In experiments on PbCl2 (Pnma), the band gap is 4.86 eV (orthorhombic, 5 K, from n=1 and n=2 excitons, assumed hydrogenic, exciton series). With HSE06, we obtain for cotunnite (PbCl2) in Pnma a calculated smallest direct gap of 5.051 eV.
With r2SCAN, we obtain for MnSnS4 in P2/m a density of states within about 0.2 eV of the Fermi level of 0.044 states/eV per atom, a spin polarisation near the Fermi level of 35.57 % and a largest spin moment on one atom of 3.206 μB.
With r2SCAN, we obtain for tetragonal O3Re in P4/mmm a density of states within about 0.4 eV of the Fermi level of 0.213 states/eV per atom and an energy relative to the Pm-3m structure of -3.19 meV/atom.
Calculations on monoclinic Cs2I4InNa in P2/m (+2% biaxial strain in the (001) plane) with MACE-MPA-0 (machine-learned potential) yield an energy relative to the unstrained cell of 1.653 meV/atom and a mean in-plane stress, positive in tension of 0.236 GPa.